Simulation summary

When the 193Ir Mössbauer spectrum of ScTi3Ir4 [P4/mmm] is calculated with DFT (r2SCAN), the Ir quadrupole splitting is 1.03 mm/s, the Vzz at the Ir nucleus is 6.11 ×10²¹ V/m² and the Ir quadrupolar asymmetry parameter ηQ is 0.78.
We ran r2SCAN + spin-orbit coupling on electrons in Sr5Nb4O15 [P-3c1] and found that its maximum PF/τ at 300 K is 21 ×10¹⁰ W/(m K² s), its maximum PF/τ at 600 K is 38 ×10¹⁰ W/(m K² s) and its maximum PF/τ at 900 K is 49 ×10¹⁰ W/(m K² s).
When MnPt₂Ag [P4/mmm] is calculated with DFT (r2SCAN), the Vzz at the Pt nucleus is 11.0 ×10²¹ V/m² and the Pt quadrupolar asymmetry parameter ηQ is 0.03.
When neodymium heptatantalate [P6̄c2] (temp. 300 K) is calculated with DFT (r2SCAN), the heat-capacity-weighted anharmonic phonon linewidth as a percentage of frequency is 5.4.